Sr2SiSe4 in P21/m, monoclinic
functional: r2SCAN+rVV10
formation energy per atom: -1.62 eV/atom

UCu2Ra2S5 in C2/m, monoclinic
functional: r2SCAN shifted to the HSE06 gap
long-wavelength refractive index: 2.47
electronic dielectric constant: 6.11
n(589 nm): 2.81
long-wavelength refractive-index anisotropy: 0.196
birefringence (λ = 589 nm): 0.562
direct absorption edge (α = 1 μm⁻¹): 2.04 eV

Sc4AuAlC2 in P-6m2
functional: r2SCAN
magnetisation μ0M: 0.043 T
Fermi-level spin polarization: 52 %

Nb3TeCl7 in P-3m1, trigonal
functional: r2SCAN+rVV10
ab-plane hole mass: 3.9 mₑ
m*h,∥c: 6.3 mₑ